Calculated properties

film of CuAu-type NbIr (101) on B3 AlSb (110)
functional: r2SCAN+rVV10
d_min (film–substrate): 2.38 angstrom
dipole-induced potential shift at the interface: 0.0183 eV

Im-3m V(100) on I4/mmm Ba2SnO4(001)
functional: r2SCAN+rVV10
d_min (film–substrate): 1.99 angstrom
dipole-induced potential shift at the interface: 3.43 eV

film of orthorhombic Ag3Sn (100) on rhombohedral Al4C3 (0001)
functional: r2SCAN+rVV10
d_min (film–substrate): 2.44 angstrom
dipole-induced potential shift at the interface: 0.839 eV

film of cubic Fe (100) on cubic RuSi (100), fit 2
functional: r2SCAN+rVV10
d_min (film–substrate): 2.28 angstrom
dipole-induced potential shift at the interface: -0.910 eV

film of tetragonal Mn2Au (001) on cubic Si (111)
functional: r2SCAN+rVV10
d_min (film–substrate): 2.32 angstrom
dipole-induced potential shift at the interface: -0.976 eV

film of orthorhombic Al4CO4 (010) on cubic InP (100)
functional: r2SCAN+rVV10
d_min (film–substrate): 1.84 angstrom
dipole-induced potential shift at the interface: 0.108 eV

film of cubic ScPdSb (100) on cubic Si (100), fit 2
functional: r2SCAN+rVV10
d_min (film–substrate): 2.36 angstrom
dipole-induced potential shift at the interface: -1.02 eV

P4/nmm LaOF(001) on Fd-3m ZnCr2O4(100)
functional: r2SCAN+rVV10
d_min (film–substrate): 2.04 angstrom
dipole-induced potential shift at the interface: -1.13 eV